Computed values

When unstrained MnP4 (monoclinic 8-layer (8L), C2/c) is measured, the band gap is 0.28 eV (single crystal, thermal gap, twice the resistivity activation energy, resistivity vs temperature). rev-vdW-DF2 predicts that 2-MnP4 (P-1) (+1% biaxial strain in the (010) plane) has a calculated electronic band gap of 0.49 eV. PBEsol gives orthorhombic Al2GeO5 (Cmcm) an isotropic aggregate VS of 4.877 km/s and a Debye temperature derived from elastic moduli of 752.4 K. PBEsol gives LuIr (P63/mmc) (+2.4% uniaxial strain along [0001]) an electronic DOS in a window of about ±0.2 eV centered on the Fermi energy of 0.922 states/eV per atom, a mean carrier speed at the Fermi energy of 3.470 10⁵ m/s, a strain energy per atom of 3.609 meV atom⁻¹ and a uniaxial normal stress (compression negative) of 2.052 GPa. PBEsol predicts that rhombohedral Li4AgCl5 (R3m) has a volume of 21.2 Å³ per atom. PET-MAD-S 1.6 (machine-learned potential) gives cubic MgTa3C (Pm-3m) a ΔHf of -0.12 eV per atom. PBEsol predicts that tetragonal LaHfTaO6 (P4_2nm) has a volume of 13.7 Å³ per atom. r2SCAN gives hexagonal Ag2B (P6_3/mmc) an electronic DOS in a window of about ±0.2 eV centered on the Fermi energy of 0.345 states/eV per atom, an unscreened plasma energy averaged over polarisation directions of 7.118 eV, a bare in-plane plasma frequency ωp,ab of 6.735 eV, a Drude plasma energy ħω_p along the c axis of 7.828 eV, a direction-averaged ρλ of 9.058 10⁻¹⁶ Ω m² and a product of resistivity and electron mean free path in the ab plane of 9.214 10⁻¹⁶ Ω m². optB88-vdW predicts that WGe2 (I4/mmm) (-0.75% uniaxial strain along [100]) has an electronic DOS in a window of about ±0.2 eV centered on the Fermi energy of 0.317 states/eV per atom, a mean carrier speed at the Fermi energy of 4.527 10⁵ m/s, a strain energy per atom of 0.707 meV atom⁻¹ and a uniaxial normal stress (compression negative) of -1.946 GPa. optPBE-vdW predicts that Cu2ZnGeTe4 (I-4) has a lowest zone-center optical phonon frequency (negative if imaginary) of 50.61 cm-1. r2SCAN predicts that La2S2Se (Immm) has a lowest zone-center optical phonon frequency (negative if imaginary) of 56.05 cm-1. PBEsol predicts that orthorhombic Ca3MgSe4 (Imm2) has a conduction-band effective mass of 0.27 mₑ. PBEsol predicts that trigonal ordered Mg0.5Cd0.25Zn0.25Te (P3m1) has a direction-averaged hole mass mh (harmonic mean) of 0.301 mₑ, a G_VRH of 13.42 GPa, a modulus of elasticity (Hill average) of 36.19 GPa, a C11 of 58.34 GPa and a C12 of 31.64 GPa.